Calculated properties

Task: estimate the r²SCAN+rVV10 and r²SCAN result for Mg3Ga2Se6 [R3].
Answer: frequency of the most intense Raman mode 111 1/cm, percentage of the total Raman spectral area in the strongest line 51, Raman efficiency dS/dΩ of the most intense line 930 ×10⁻⁹ per cm per sr, spectrally integrated Raman efficiency (all bands) 1800 ×10⁻⁹ per cm per sr and average ion-clamped dielectric constant 5.23

Task: estimate the r²SCAN result for hexagonal BaAg2 [P6/mmm].
Answer: frequency of the most intense Raman mode 126 1/cm

Q: What does r²SCAN give for orthorhombic SnB4S7 [Pmn21]?
A: The frequency of the most intense Raman mode is 223 1/cm, the percentage of the total Raman spectral area in the strongest line is 18, the Raman efficiency dS/dΩ of the most intense line is 500 ×10⁻⁹ per cm per sr, the spectrally integrated Raman efficiency (all bands) is 2800 ×10⁻⁹ per cm per sr and the average ion-clamped dielectric constant is 7.07.

Q: What does r²SCAN give for laffittite (AgHgAsS3)?
A: The frequency of the most intense Raman mode is 228 1/cm, the percentage of the total Raman spectral area in the strongest line is 18, the Raman efficiency dS/dΩ of the most intense line is 4000 ×10⁻⁹ per cm per sr, the spectrally integrated Raman efficiency (all bands) is 22000 ×10⁻⁹ per cm per sr and the average ion-clamped dielectric constant is 8.17.